First-principles data

the gas-phase reaction Rh(hfac)(cod) → Rh(cod) + hfac, cod: 1,5-cyclooctadiene, hfac: hexafluoroacetylacetonato by a collision-limit estimate on PBE0-D3(BJ) (remark: not checked against measurements) → upper bound on log10(k∞/s⁻¹) at 200 °C -27.9, upper bound on log10(k∞/s⁻¹) at 300 °C -19.2, upper bound on log10(k∞/s⁻¹) at 400 °C -13.0
polar Pca2₁ phase of Hf0.5Zr0.5O2 with 6.25 cat.% Al and compensating vacancies on 1.56% of O sites, (001) epitaxial film, 0% biaxial strain, alloy modeled by one Hf15Zr15Al2O63 SQS, polarization reversal of 32 formula units along the lowest path found without constraints by r2SCAN+rVV10 (remark: not checked against measurements; the saddle is unconfirmed) → activation barrier for ferroelectric switching 23.7 meV per formula unit
amorphous Ga-Zn oxide (Ga:Zn = 1:5), Zn atom (bonded to 4 O; to 3 O without the defect; 3.63 Å from the defect) at an O vacancy (charge +2; the missing O was bonded to 4 Zn; nearest metals Zn at 2.4 Å, Zn at 2.5 Å, Zn at 2.5 Å, Zn at 2.7 Å and Zn at 3.6 Å) by r2SCAN (remark: not checked against measurements; a learned potential made the glass; without the cell's charged background, about 0.2 eV higher per unit of positive charge; with the core hole its sign may differ) → initial-state Zn 1s core-level shift (CLS) from the mean Zn binding energy in the defect-free film 0.33 eV, Zn 1s binding energy shift without final-state effects, relative to the same atom in the absence of the defect -0.32 eV
gas-phase dissociation InMe2(OPh) → InMe(OPh) + CH3 by PBE0-D3(BJ)//ωB97X-D3(BJ) (remark: not checked against measurements) → bond dissociation energy (BDE) at 0 K 2.57 eV
3-layer stack of GaS in AbbA CaaC AccA stacking, stacking written from the bottom layer up, anion sites capitalized by rev-vdW-DF2 (remark: not checked against measurements) → valence band maximum with respect to the top-surface vacuum level -5.996 eV, conduction band minimum relative to the top vacuum level -4.139 eV
gas-phase reaction Al(N(CH3)2)2(iPr-amd) → AlH(N(CH3)2)(iPr-amd) + CH3NCH2, iPr-amd: N,N'-diisopropylacetamidinate by PBE0-D3(BJ) → size of the transition state's single imaginary frequency 357 1/cm, r(C···H) of the scissile bond in the transition structure 1.80 angstrom, r(Al···N) of the scissile bond in the transition structure 2.171 angstrom, forming Al-H bond distance at the TS 1.701 angstrom
wurtzite GaN with 8.33% Zn and 8.33% Hf on the cation sublattice, film orientation (0001), 0% biaxial strain, single quasi-random Ga40Zn4Hf4N48 supercell, mono-domain by LDA (remark: the same calculation in r2SCAN+rVV10 missed its lab check) → out-of-plane d33,f of a substrate-clamped film 3.61 pm/V
gas-phase ligand exchange Cu(iPr-amd) + AlCl3 → CuCl + Al(iPr-amd)Cl2, iPr-amd: N,N'-diisopropylacetamidinate by ωB97X-D3(BJ) → reaction entropy ΔSr (298 K, 1 bar) -19.3 J/(mol K), change in zero-point energy on reaction 4.1 kJ mol⁻¹